Computed values

Crystal; Symmetry; Case; Functional; Remark; Result
GaAl2As3; P3m1; -; DFT-PBEsol; -; volume 23.0 Å³/atom
CaAl2HfO6; Imm2; under uniaxial strain of +2.4% in the [100] direction; DFT-PBEsol; -; "longest distance from Hf to its first shell of neighbours 2.095 Å; mean transverse strain -0.457 %"
InGaNAs; R3m; [0001], [1-100] shear strain component = +4.5%; DFT-PBE; -; "energy relative to the unstrained cell 3.684 meV/atom; shear stress 1.331 GPa"
ZnSc2Se4; I-42m; -; PET-OMAD-S (machine-learned potential); -; volume 27.2 Å³/atom
Na2LuCoF7; Imma; -; PBE+U; -; "lattice constant a 7.578 Å; lattice constant b 10.84 Å; lattice constant c 7.759 Å"
BiSbSe2Te; -; two-dimensional (2D) nanosheet, biaxially strained in plane by +2%; DFT (r2SCAN); -; "mean distance to the nearest neighbour 2.925 Å; height between the outermost atoms 7.060 Å; shortest distance from Sb to its first shell of neighbours 2.840 Å; longest distance from Sb to its first shell of neighbours 3.184 Å"
TiCoAl2; Fm-3m; -; DFT (r2SCAN); doubtful: the cell is unstable against strain in DFT; "elastic constant C11 50.54 GPa; elastic constant C12 178.7 GPa; elastic constant C44 2.73 GPa"
Au5Bi; R32; under uniaxial strain of +1.6% in the [1-100] direction; DFT-PBE; doubtful; "lattice constant c 13.97 Å; mean distance to the nearest neighbour 2.897 Å; shortest distance from Au to its first shell of neighbours 2.874 Å; longest distance from Au to its first shell of neighbours 3.368 Å"
ordered Mo0.5W0.5Se2; P-3m1; under uniaxial strain of +2.4% in the [11-20] direction; DFT-PBE; -; hole mass (harmonic mean over directions) 0.860 m_e
Ba2CdOsO6; Fm-3m; at 3 GPa; DFT-PBEsol; -; volume 13.9 Å³/atom
Ir4Ni4Ge3Si5; Pm; +1.8% shear strain between [100] and [001]; DFT-PBEsol; -; "mean distance to the nearest neighbour 2.355 Å; shortest distance from Ni to its first shell of neighbours 2.274 Å; longest distance from Ni to its first shell of neighbours 2.958 Å"
NaBiTi2O6; P4/mmm; -; r2SCAN+rVV10; doubtful: it includes the strain energy of another functional's geometry; energy of formation -2.69 eV/atom
Sc5In2N7; C2/m; -; SevenNet-0 (machine-learned potential); -; bulk modulus 182 GPa
TaV2N3; Cm; -; optB88-vdW; -; density of states within about 0.2 eV of the Fermi level 0.133 states/eV per atom
ordered Hf0.2Ti0.8N; Immm; at 4 gigapascals; DFT-PBE; -; "lattice constant a 3.038 Å; lattice constant b 4.301 Å; lattice constant c 15.20 Å; density 7.357 g/cm³; mean distance to the nearest neighbour 2.122 Å"
AlGe2TaO6; Fm-3m; at 7.5 gigapascals; PET-OMat-S (machine-learned potential); -; volume 11.1 Å³/atom